Calculated properties

| Compound | System | Functional | Remark | NQCC C_Q for ¹⁷O [MHz] |
|---|---|---|---|---|
| amorphous form of InGaZnO4 | O atom (bonded to 1 In, 2 Ga and 1 Zn; 3.09 Å from the defect) at an O vacancy (charge 0; the missing O was bonded to 2 Ga and 1 Zn; nearest metals Ga at 1.6 Å, Ga at 1.6 Å, Zn at 2.0 Å, Zn at 3.8 Å and In at 3.8 Å) | LAK on r2SCAN geometries | such values missed their lab check; a learned potential made the glass | 2.82 |